{"formula": "am-HfO₂ with a surface F concentration of 6.7 at./nm²", "case": "surface O atom (bonded to H and 3 Hf; 3.4 Å below the adsorbate-free surface's top heavy atom) beside reacted HF (split into F (on Hf) and H (on O)), coverage 0.84 × 10¹⁴ cm⁻²", "xc": "r2SCAN ΔSCF on r2SCAN+rVV10 geometries", "remark": "its lab check passed, but had no case like this; one small patch, and a learned potential made the glass; the surface is metastable, as it has a lower form; other products may be lower", "E_B(O 1s) (adsorbate-free surface E_vac = 0, calibrated to one experimental line) [eV]": 538.04, "O 1s binding energy shift relative to the substrate peak [eV]": 2.40, "initial-state contribution to the substrate-referenced oxygen 1s binding-energy shift [eV]": 1.39, "O 1s core-level shift from the substrate line (final-state part only) [eV]": 1.01}
{"formula": "ZnO (zinc oxide)", "case": "point defect P_O, charge -1, C3v symmetry, atom: the defect's P, with 4 Zn as neighbours", "xc": "PBEsol at r2SCAN's lattice", "Einstein frequency along the stiffest axis (all other atoms fixed) [1/cm]": 368}
{"formula": "gas-phase protolysis Ru(Me-amd)2(CO)2 + CH3OH → Ru(Me-amd)(CH3O)(CO)2 + HMe-amd", "case": "HMe-amd: N,N'-dimethylacetamidine, Me-amd: N,N'-dimethylacetamidinate", "xc": "transition-state theory with Eckart tunneling on PW6B95-D3(BJ)//ωB97X-D3(BJ)", "remark": "the same calculation in ωB97M-V missed its lab check on rates", "log10 k_HPL at 100 °C (k in cm³/molecule/s)": -23.1, "log10 k_HPL at 200 °C (k in cm³/molecule/s)": -19.9, "log10 k_HPL at 300 °C (k in cm³/molecule/s)": -18.7, "log10 k_HPL at 400 °C (k in cm³/molecule/s)": -18.1}
{"formula": "α-quartz SiO₂(0001) at a coverage of 9.7 F nm⁻²", "case": "etch step (*O)2SiF2 + H(g) → (*O)SiHF2 + *O• (H• breaking the Si-O back bond, from the Si side), 1.44 nm² supercell", "xc": "r2SCAN+rVV10", "ΔZPE‡ (relative to the adsorbed state) [eV]": 0.10, "change in zero-point energy from the separated reactants to the transition state [eV]": 0.14, "ΔZPE for reactant adsorption [eV]": 0.03, "zero-point vibrational energy (ZPVE) contribution to the reaction energy from isolated reactants to product [eV]": 0.17}
{"formula": "isolated Ta atom adsorbed at the B-type ledge of Al(111) (triangular microfacet geometry)", "xc": "RPBE", "remark": "the same calculation in r2SCAN+rVV10 missed its lab check on metal adatoms; the adatom is metastable, as it's lower once it enters or rearranges the surface; the adatom is partly embedded, or the surface buckles under it", "adatom adsorption energy at the lower step edge, referenced to the isolated atom (negative if bound) [eV]": -5.554}
{"formula": "(110) surface of tungsten with a 2×1 superstructure of oxygen in threefold hollows at half-monolayer coverage", "case": "C atom (in C6H14N; bonded to 3 H and C; one of 4 alike) of the adsorbed product of the step SiH3(NiPr2) → SiH3* + NiPr2*, coverage 0.88 × 10¹⁴ cm⁻²", "xc": "r2SCAN on r2SCAN+rVV10 geometries", "remark": "the product may have lower forms", "Bader effective charge of carbon in the ground state [e]": 0.01, "q_Bader(C) with the core hole (hole charge included) [e]": -1.10, "core-hole-induced increase in the adsorbate's Bader electron count (overestimates CT)": 0.45, "range (max − min) of C 1s shifts over like atoms in the initial-state approximation [eV]": 0.11}
{"formula": "Si (silicon)", "sg": "Fd3̄m", "case": "S_Si at the 90° Shockley partial, Burgers vector 1/6⟨112⟩, line along ⟨110⟩, glide plane (111), core structure: glide set, with the double-period reconstruction, one defect per 15.4 Å of line", "xc": "r2SCAN meta-GGA", "d_min(S–X) in bulk, X = any neighboring atom, charge state +1 [Å]": 2.44, "q_Löwdin(S), bulk, defect charge +1 [e]": -0.08, "Hirshfeld μ(S), bulk site, charge state +1 [Bohr magnetons]": 0.06}
{"formula": "rearranged form of bare C54-TiSi₂(001), after adsorbing 11.5 S per nm²", "case": "reaction 1/2 S2(g) → S(surface), surface unit cell of 1.57 nm²", "xc": "RPBE//r2SCAN+rVV10", "remark": "not checked against measurements; a rebuilt layer, which a real surface needn't reach", "mean reaction energy between zero coverage and this coverage [eV]": -1.66, "mean ΔE_rxn from 7.7 nm⁻² up to this coverage [eV]": -1.01}
{"formula": "amorphous mixed oxide of indium, gallium and zinc in the atomic proportions 5:1:3", "case": "Ga atom (bonded to 6 O at 1.88 to 2.22 Å), pristine structure from quench run 6", "xc": "r2SCAN with semicore states", "remark": "such values missed their lab check; a learned potential made the glass", "NQCC C_Q for Ga-71 [MHz]": 21.4}
{"formula": "amorphous In-Zn oxide (In:Zn = 1:5)", "case": "O atom (bonded to 4 Zn; 3.04 Å from the defect) at interstitial H (charge -1; as a hydroxyl; nearest metals Zn at 2.2 Å, Zn at 2.3 Å, Zn at 2.4 Å, Zn at 2.4 Å and Zn at 2.5 Å)", "xc": "LAK on r2SCAN geometries", "remark": "such values missed their lab check; a learned potential made the glass; metals trap two of the electrons, and in HSE06 such forms are almost never as stable as charge +1; includes a lasting rearrangement of the glass", "¹⁷O quadrupolar coupling constant C_Q [MHz]": 1.80}
{"formula": "β-phase Si₃N₄ (0001) surface with areal densities of 6.0 NH₂/nm² and 6.0 NH/nm²", "case": "band of the antisymmetric Si-N stretch of N bonded to Hf and two Si (one mode per cell) at the reacting site before the step N-HfCl(NH2)2* + NH3 → N-Hf(NH2)3* + HCl (earlier: HfCl4 binds at N-H and loses Cl as HCl, then NH3 replaces the grafted group's Cl with NH2, releasing HCl (twice)), 1.5 nm² supercell", "xc": "r2SCAN+rVV10", "remark": "such values missed their lab check in r2SCAN+rVV10", "ν̃_harm [1/cm]": 1080, "harmonic frequency ω of the deuterated analog (D for H) [1/cm]": 1078}
{"formula": "bare θ-TaN(0001), ending in Ta", "case": "F atom (in F4Mo; bonded to Mo; one of 2 alike) of reacted MoF6 (split into F4Mo (on Ta) and 2 × F (on Ta)), coverage 1.12 per nm²", "xc": "r2SCAN ΔSCF on r2SCAN+rVV10 geometries", "remark": "not checked against measurements; the surface is metastable, as it has a lower form; other products may be lower", "ΔBE(F 1s) vs. F bonded to Mo in MoF₆(g) (adsorbate-free surface work function Φ added) [eV]": -4.04, "F 1s BE shift, initial-state part (adsorbate-free surface WF added, reference: F bonded to Mo in gas-phase MoF₆) [eV]": -1.47, "F 1s BE shift due to final-state effects, referenced to F bound to Mo in MoF₆ vapor (WF of the adsorbate-free surface added to the BE) [eV]": -2.57}
{"formula": "a-Ga-Zn-O (cation ratio Ga:Zn = 5:1)", "case": "Zn atom (neighbours O at 1.94, 1.99, 2.01, 2.04 and 2.41 Å; nearest metal Ga at 2.77 Å; 3.93 Å from the defect) at interstitial H (charge +1; as a hydroxyl; nearest metals Ga at 2.5 Å, Ga at 2.6 Å, Ga at 2.6 Å, Ga at 2.7 Å and Ga at 3.3 Å)", "xc": "r2SCAN meta-GGA", "remark": "not checked against measurements; a learned potential made the glass; includes a lasting rearrangement of the glass; without the cell's charged background, about 0.2 eV higher per unit of positive charge; with the core hole its sign may differ", "initial-state contribution to the Zn 1s binding energy shift from the average over Zn atoms in the defect-free film [eV]": -0.50, "initial-state contribution to the Zn 1s binding energy shift, referenced to the same atom with no defect present [eV]": -0.60}
{"formula": "the reaction SiH2I2* → SiH2I* + I* on Si-terminated TaSi2(10-12) precovered with 9.2 Cl per nm²", "case": "1.53 nm² cell", "xc": "rev-vdW-DF2", "remark": "this method missed its lab check on clean surfaces' barriers; the surface itself rearranges; the layer rearranges into a lower form than its reference; it may split as it lands; the layer has a lower arrangement that the search missed; the barrier may be too high, as the path starts above the reactants' lowest state; counts from the reactant's rearranged layer; the top may be too high, as its layer is in a higher form than the reactant's; may include a further rebuilding of the surface; the layer is metastable; DFT didn't follow the whole path", "activation barrier relative to the adsorbed reactant [eV]": 2.52}
{"formula": "layered hexagonal (held flat) AlN with Be on 8.33% of the cation sites and Ge on 8.33% of the cation sites", "case": "stress-free, one quasi-random Al40Be4Ge4N48 cell", "xc": "r2SCAN+rVV10", "remark": "the same calculation in HSE06 missed its lab check", "computed E_gap (counting any defect levels) [eV]": 2.89}
{"formula": "shorted FeCAP made of (001)-oriented Pca21 ZrO₂ and (111)-oriented, titanium-terminated TiN electrodes", "case": "8 cation planes thick, rock-salt TiN strained to fit the film, abrupt single-domain model, polarization counted from cubic fluorite, with 1/2 O removed for each outermost cation at its top interface", "xc": "LDA on r2SCAN+rVV10 geometries", "remark": "not checked against measurements; a band edge is near the Fermi level in r2SCAN+rVV10, so carriers may spill into the film; electrons in the film probably pin an interface's barrier; such voltages were far off in lab checks, mostly with the wrong sign", "V_built-in (top-electrode minus bottom-electrode electron barrier, zero electric displacement) [V]": -0.19}
{"formula": "Si0.5Ge0.5(100)-(2×1), with one H on each dimer atom", "case": "C atom (in C6H18AlN3; bonded to 3 H and N; C-N 1.46 Å; one of 4 alike) of reacted Al(NMe2)3 (inserted into a surface Ge-Si bond), coverage 0.82 per nm²", "xc": "HSE06 ΔSCF on r2SCAN+rVV10 geometries", "remark": "not checked against measurements; one random arrangement of the alloy; other products may be lower", "C 1s binding energy shift relative to C bonded to 3 H and N in gas-phase Al(NMe2)3 [eV]": -1.34}
{"formula": "Gd dopant on the Al sublattice at the (101̄0)-plane 180° domain wall in wurtzite AlN", "case": "IDB* boundary (zigzag), defect carrying charge 0, sheet density of one defect per 185 Å², wall translated with a flat profile", "xc": "PBEsol on r2SCAN+rVV10 geometries", "remark": "not checked against measurements", "energy barrier for the domain wall to step through the defect in the easier direction [eV]": 5.520, "migration barrier for the domain-wall step through the defect, harder direction [eV]": 5.665, "overall energy barrier for the domain wall to pass the defect, easier direction [eV]": 5.648, "overall barrier to wall passage through the defect, higher-barrier direction [eV]": 5.665, "domain-wall motion barrier without the defect, for the same wall area [eV]": 5.594}
{"formula": "MoSi₂ (molybdenum disilicide)", "sg": "I4/mmm", "case": "Si excess of 0.2 at.%", "xc": "PBEsol + transition-state theory with r2SCAN vibrations", "remark": "the same calculation in r2SCAN missed its lab check on diffusion in compounds; a lower path may exist; may not be converged with the cell's size", "E_a(Mo, ⊥ c, 300 °C) for net transport, non-tracer [eV]": 4.19, "log10[D_Mo (cm² s⁻¹)] for net mass transport, not tracer diffusion, at 100 °C, ⊥ c": -60.7, "log10[D_Mo (cm² s⁻¹)] for net mass transport, not tracer diffusion, at 300 °C, ⊥ c": -40.8, "log10[D_Mo (cm² s⁻¹)] for net mass transport, not tracer diffusion, at 400 °C, ⊥ c": -35.4}
{"formula": "reactant complex of the gas-phase ligand exchange Ti(N(CH3)2)2Cl2 + SiH3N(CH3)2 → Ti(N(CH3)2)3Cl + SiH3Cl", "case": "S = 0", "xc": "ωB97X-D3(BJ)", "Si–Cl separation for the bond created by the reaction [Å]": 3.11, "Mayer bond order for the silicon–chlorine bond established in the course of the reaction": 0.08}
{"formula": "the gas-phase ion-pair formation e⁻ + SbH2(OtBu) → SbH(OtBu)⁺ + H⁻ + e⁻", "xc": "CCSD(T)//ωB97X-D3(BJ)", "remark": "not checked against measurements", "thermochemical threshold E_th(0 K) [eV]": 9.35}
{"formula": "dissociation of adsorbed CH₃CH₂I into adsorbed CH₃CHI and H on I-precovered Ru(0001) (4.9 I atoms per nm²)", "case": "1.02 nm² surface supercell", "xc": "harmonic transition-state theory on RPBE//rev-vdW-DF2", "remark": "the reactant is unbound in this method, so this means little", "log10(k_1/s⁻¹), forward step, T = 200 °C": -2.6, "log10(k_1/s⁻¹), forward step, T = 300 °C": 0.0, "log10(k_1/s⁻¹), forward step, T = 400 °C": 1.8}
{"formula": "a-In-Zn-O (cation ratio In:Zn = 1:3)", "case": "nearest metal to an H on metal at an O vacancy holding two H (charge 0)", "xc": "LAK on r2SCAN geometries", "remark": "such values missed their lab check; a learned potential made the glass; some sites include a lasting rearrangement of the glass", "mean abs(C_Q) of ⁶⁷Zn for 11 sites with Zn as that atom [MHz]": 18.1, "smallest absolute ⁶⁷Zn quadrupole coupling constant C_Q among 11 sites occupied by Zn [MHz]": 8.4, "⁶⁷Zn C_Q magnitude (max of 11 Zn sites) [MHz]": 31.0, "standard deviation (1σ) of the magnitude of the ⁶⁷Zn quadrupolar coupling constant C_Q over 11 Zn sites [MHz]": 5.8}
{"formula": "C (carbon)", "sg": "Fd3̄m", "case": "point defect Au_C, charge q = -1, electron spin 1, symmetry ≈ C_3v", "xc": "r2SCAN on HSE06 geometries", "total spin population on the Au atoms [electrons]": 0.46, "total spin population on the C atoms [electrons]": 1.54}
{"formula": "reaction Si(CH3)3(OCH(CH2N(CH3)2)(CH3))* → Si(CH3)2(OCH(CH2N(CH3)2)(CH3))* + CH3* on Cu(111)", "xc": "r2SCAN+rVV10//rev-vdW-DF2", "remark": "not checked against measurements", "reaction energy at infinite separation of the adsorbed species [eV]": 0.08}
{"formula": "amorphous mixed oxide of indium, gallium and zinc in the atomic proportions 1:4:1", "case": "Ga atom (neighbours O at 1.87, 1.88 and 1.90 Å; H at 1.55 Å; nearest metal Zn at 2.83 Å; 1.55 Å from the defect) at an O vacancy holding two H (charge 0; as two H on metals; the missing O was bonded to 3 Ga; nearest metals Ga at 2.1 Å, Ga at 2.3 Å, Ga at 2.9 Å, Zn at 3.0 Å and Ga at 3.2 Å)", "xc": "LAK ΔSCF on r2SCAN geometries", "remark": "not checked against measurements; a learned potential made the glass; includes a lasting rearrangement of the glass", "Ga 2p chemical shift in binding energy, referenced to the average of all Ga sites in the defect-free film [eV]": -0.13}
{"formula": "Ba/Ta co-doped tetragonal HfO₂ (P42/nmc) with 6.25% Ba and 12.5% Ta on the cation sites", "case": "zero external stress, random alloy modelled by one Hf₂₆Ta₄Ba₂O₆₄ SQS", "xc": "DFT (PBEsol)", "remark": "the same calculation in r2SCAN+rVV10 missed its lab check; the tetragonal cell is distorted, and is tetragonal only on average", "average clamped static dielectric constant": 33.6, "minimum principal value of the static relative permittivity tensor at fixed strain": 26.5, "ε_2^S (static, ε_1^S ≤ ε_2^S ≤ ε_3^S, principal values)": 36.0, "maximum principal value of the clamped static dielectric tensor (constant strain)": 38.4}
{"formula": "monoclinic ZrO2", "sg": "P21/c", "case": "N on O's site next to Y on Zr's site, charge +1, spin 1/2, on the O site with 3 Zr at a mean 2.09 Å, about C1 symmetry, nucleus: Zr with 7 O at 2.04 to 2.30 Å, 3.14 Å from the atom with the most spin", "xc": "HSE06 hybrid DFT", "remark": "the isotropic part is numerically unsure by about 3 MHz; the isotropic part lacks core polarization", "smallest-magnitude principal value of the ⁹¹Zr hyperfine tensor [MHz]": -13.2, "⁹¹Zr hyperfine interaction tensor eigenvalue of second-largest magnitude [MHz]": -13.6, "⁹¹Zr hyperfine interaction tensor eigenvalue of greatest magnitude [MHz]": -22.0}
{"formula": "wurtzite Al0.67Sc0.33N with Zn on 2.08% of the cation sites and Ti on 2.08% of the cation sites", "case": "stress-free, one quasi-random Al30Sc16TiZnN48 cell, lowest unconstrained path found for polarization reversal in 48 formula units", "xc": "r2SCAN+rVV10", "remark": "not checked against measurements", "switching barrier E_b [meV per formula unit]": 63.4}
{"formula": "GaSb (gallium antimonide)", "case": "point defect Ptᵢ", "xc": "HSE06 hybrid DFT", "remark": "a lower state may be missing; a further charge may be stable; this method missed its lab check", "sole stable charge state [e]": 0.00}
{"formula": "Hf(NMe2)4 adsorbed on amorphous Ta2O5 with 4.7 OH per nm²", "case": "non-dissociative adsorption, θ = 0.79 nm⁻²", "xc": "ωB97M-V//r2SCAN+rVV10", "remark": "not checked against measurements; one small patch, and a learned potential made the glass; the surface is metastable, as it has a lower form; at best metastable, as a reacted form is lower in r2SCAN+rVV10", "binding energy to the surface (negative if bound) [eV]": -2.26}
{"formula": "aqueous conversion of [Cu(C3H4N2)2(OH)(H2O)2]⁺ (square pyramidal, doublet, ligand bound by 2 ring N, protonated at ring N ×2) to [Cu(C3H4N2)2(OH)(H2O)]⁺ (square planar, doublet, ligand bound by 2 ring N, protonated at ring N ×2)", "case": "balanced by liquid water; ligand, in any protonation state: imidazole", "xc": "ωB97M-V/SMD//B3LYP-D4 with no outer waters", "remark": "not checked against measurements", "change in standard Gibbs free energy at 25 °C [kJ mol⁻¹]": 2.2}